[DFT-r2SCAN] beta-silicon nitride (P63/m, #176), substitutional C impurity at the Si site neighboring a substitutional P impurity at the Si site, charge -1: Bader partial charge q on one nitrogen atom lying 1.4 Å from the defect center = -2.15 e, N Bader charge (mean of 2 atoms, 1.9 Å from defect centre) = -1.90 e, N Bader charge (mean of 2 atoms, 2.4 Å from defect centre) = -2.25 e, Bader partial charge q on one nitrogen atom lying 2.7 Å from the defect center = -1.90 e, Bader partial charge q on one silicon atom lying 2.9 Å from the defect center = 3.09 e, Bader partial charge q on one silicon atom lying 3.0 Å from the defect center = 3.07 e
[PBE0-D3(BJ)//ωB97X-D3(BJ)] gaseous [ZnF2]2, name: zinc difluoride dimer (remark: not checked against measurements): adiabatic ionisation energy to the rearranged cation = 12.48 eV, electron affinity (vertical) = 1.03 eV, AEA (anion rearranges) = 1.92 eV, anion VDE (rearranged anion structure) = 3.67 eV
[rev-vdW-DF2//r²SCAN+rVV10] bare Cu(111) surface, MoCl5 adsorbed on a full inhibitor layer of acetic acid (bound by AcOH → C2H3O2* + ½ H2; 6.7 per nm²), less one molecule per cell,, 1.48 nm² cell (remark: not checked against measurements; it binds more strongly between the inhibitors; the adsorbed precursor is ionized, so this holds only at about one per cell): adsorption energy for molecular (undissociated) adsorption, negative if favourable = -1.13 eV
[DFT-r2SCAN] RuAl (Pm-3m), free-standing 2.95 nm thick (110) film, 14 atomic layers, with 7.9 O atoms/nm² adsorbed in an ordered layer on the top face, 300 K, current along [001], by projection on atomic spheres (remark: magnetic here, unlike the bulk, perhaps spuriously; functionals differ widely on its moments): relative contribution of atomic layer 12 from the top (aluminum and ruthenium) to the ballistic conductance = 7.0 %, relative contribution of atomic layer 13 from the top (aluminum and ruthenium) to the ballistic conductance = 7.0 %, relative contribution of atomic layer 14 from the top (aluminum and ruthenium) to the ballistic conductance = 7.6 %
[RPBE//rev-vdW-DF2] SiH3CH3* → SiH2CH3* + H* on the Si-terminated NiSi2(111) surface (remark: not checked against measurements): reaction energy with each species adsorbed separately = -0.61 eV
[HSE06 on r²SCAN+rVV10 geometries] 180° domain wall parallel to (11-20) in MgSe (wurtzite, P6_3mc), the armchair inversion boundary, at +3% biaxial strain across the polar axis (remark: not checked against measurements; small changes of the gap are unreliable): calculated Eg (of a single domain, on the supercell's k-mesh) = 3.24 eV, calculated Eg (with the walls, on the supercell's k-mesh) = 3.20 eV, E_VBM − E_VBM(single domain) = 0.05 eV, conduction band minimum relative to that of a single domain = 0.01 eV
[r²SCAN (VASP)] GaAs (gallium arsenide) (F-43m, #216), Bi_As at the (111) extrinsic stacking fault, charge 0: ΔV_rel at a site remote from the fault plane = 15.3 Å³
[r²SCAN ΔSCF] amorphous InGaZnO4 (cooled at 270 K/ps), O atom (neighbours Ga at 1.86 Å (which has 4 O), Zn at 1.95 Å (4 O), In at 2.09 Å (4 O)), defect-free, quenched sample 2 (remark: not checked against measurements; a learned potential made the glass): EB(O 1s) − ⟨EB(O 1s, defect-free film)⟩ = 0.56 eV
[harmonic transition-state theory on optB88-vdW//rev-vdW-DF2] surface reaction Mo(OH)(a) → MoO(a) + H(a) on the Si termination of hexagonal MoSi2(10-11) (remark: the same calculation in rev-vdW-DF2 missed its lab check on barriers): log10 k_fwd (s⁻¹) at 200 °C = 3.7, log10 k_fwd (s⁻¹) at 300 °C = 5.2, log10 k_fwd (s⁻¹) at 400 °C = 6.2, log10 of the reverse rate coefficient in s⁻¹ per surface site at 300 °C, for unit coverages of the reacting species = 1.0
[DFT-r2SCAN] threefold-coordinated Si with two O and one Si neighbours and an unpaired dangling bond, near the SiO2/Si(001) interface (model 2), 0.9 Å into the amorphous SiO2 from interface 1, total charge 0, reaction: Si-H + H2O → Si-OH + H2 (remark: one path at one site in one model; not checked against measurements): forward reaction barrier = 1.47 eV
[RPBE//rev-vdW-DF2] decomposition of adsorbed CHNH2 to adsorbed NH2 and adsorbed CH on the Ru(0001) surface: activation energy (Ea) relative to the adsorbed reactant state = 0.88 eV
[r²SCAN ΔSCF on r²SCAN+rVV10 geometries] Ir(111) slab with a p(2×2) array of O adatoms in threefold fcc positions (¼ monolayer), O atom (in C4H10AlO; bonded to C and Al, and to Ir of the surface) of reacted AlMe2(OiPr) (split into C4H10AlO (on Ir and O) and CH3 (on O)), coverage 0.98 per nm² (remark: its lab check passed, but had no case like this; other products may be lower): BE(O 1s) relative to the Fermi edge with single-line experimental calibration = 530.83 eV
[B2GP-PLYP-D3(BJ)//ωB97X-D3(BJ)] H atom elimination from C2H5F upon gas-phase electron capture to leave the CH3CHF⁻ anion, parent molecule: fluoroethane (remark: not checked against measurements): thermochemical threshold at 0 K = 4.14 eV
[rev-vdW-DF2] MoO2(NH2)Br2_ads → MoO2Br2_ads + NH2_ads on Mo2N(001) (β phase, Mo/N surface termination) (remark: this method puts whole depositions too far uphill): reaction energy with each species adsorbed separately = -0.68 eV
[ωB97M-V//ωB97X-D3(BJ)] the gas-phase ligand exchange MoH2Cp2 + AlCl3 → MoHCp2Cl + AlHCl2 (remark: not checked against measurements; the saddle lies below the separated products): enthalpic barrier at 298 K from infinitely separated reactants along the singlet reaction path = 23.1 kJ/mol
[DFT (LDA)] GdScO3 perovskite, (001) film at +2% biaxial strain, space group P21/m, pseudocubic axes a ≤ b (remark: the same calculation in r2SCAN+rVV10 missed its lab check; r2SCAN+rVV10 missed a lab check of how strain shifts anatase's soft mode): soft phonon frequency for polarization along a = 172 cm^-1, b-axis soft-mode frequency = 129 cm^-1, polar soft-mode frequency ωSM along c = 172 cm^-1, fraction of the a-axis ionic permittivity due to the soft mode = 0.31, relative weight of the soft mode in the phonon part of the permittivity (E ∥ b) = 0.49, c-axis soft-mode contribution normalized to the c-axis ionic dielectric constant = 0.20
[DFT-PBEsol] polar orthorhombic (Pca21) Hf0.5Zr0.5O2 with Ca on 3.12% of the cation sites and compensating vacancies on 1.56% of the O sites, (111) film at +2% biaxial strain, one quasi-random Zr16Hf15CaO63 cell, single domain, axis 1 the long one and 3 along the polarization as counted from fluorite (remark: not checked against measurements): 33 component of the piezoelectric stress tensor e = -1.14 C/m², 31 component of the piezoelectric stress tensor e = -1.79 C/m², 32 component of the piezoelectric stress tensor e = -1.65 C/m², 15 component of the piezoelectric stress tensor e = -0.31 C/m², 24 component of the piezoelectric stress tensor e = 0.75 C/m²
[DD-PBE0 on HSE06 geometries] zinc-blende silicon carbide, substitutional B impurity at the Si site, 3C polytype, charge 0, spin 1/2, about C3v symmetry, nucleus: Si with 4 C at 1.89 Å, 4.65 Å from the atom with the most spin, mean of 3 alike: integrated spin magnetization in the atom's Voronoi volume = 0.005 electrons
[r²SCAN+rVV10] coherent rutile TiO2/ZrO2 multilayer with periodic (110) stacking, 3 and 1 cation planes in turn, stress-free, space group Pm (remark: not checked against measurements; the rutile cell can't hold a distortion that may lower it; functionals give different space groups): effective coordination number (ECoN) of Zr = 5.9, maximum atomic displacement of Zr relative to its ideal position = 0.01 Å, maximum atomic displacement of O relative to its ideal position = 0.13 Å
[r²SCAN+rVV10] unsupported 6-cation-layer slab model of the rutile (P42/mnm) GeO2 (110) surface, bare (remark: not checked against measurements): average bond length d_avg of surface O coordinated to 2 metal atoms = 1.79 Å, mean Bader charge of 2-coordinate oxygen at the surface = -1.21 e, average bond length d_avg of surface O coordinated to 3 metal atoms = 1.91 Å, mean Bader charge of 3-coordinate oxygen at the surface = -1.26 e
[r²SCAN+rVV10//rev-vdW-DF2] reaction RhCp(CO)2* → Rh(cyclo[CCHCHCHCH])(CO)2* + H* on Rh(111) precovered with 1.3 (Cp) per nm², 1.57 nm² cell (remark: the same calculation in rev-vdW-DF2 missed its lab check on clean surfaces' barriers; it may split as it lands; the barrier may be too high, as the path starts above the reactants' lowest state; the slab's lower magnetic state isn't used): activation energy (Ea) relative to the adsorbed reactant state = 0.55 eV
[DFT-r2SCAN] Al3Sc (scandium trialuminide) (Pm-3m, #221), substitutional Pd impurity at the Al site: defect relaxation volume (216-site supercell) = -1.4 Å³, separation between the defect atom and its nearest Al neighbour = 2.80 Å, net atomic charge of the Pd defect atom from Bader analysis = -1.84 e
[rev-vdW-DF2] interstitial H in the Pd(111) subsurface, 1.7 H atoms/nm², most stable site up to 2.15 Å deep (remark: this method missed its lab check on pure metals): E_abs(H) vs. ½ H2(g) (exothermic if < 0) = -0.17 eV, relative energy vs. surface H = 0.40 eV
[DFT-PBEsol] Er-doped zinc-blende GaN (33.3% of cations replaced), stress-free, one quasi-random Ga32Er16N48 cell (remark: not checked against measurements): relative energy (wurtzite phase = 0) = 63.1 meV per formula unit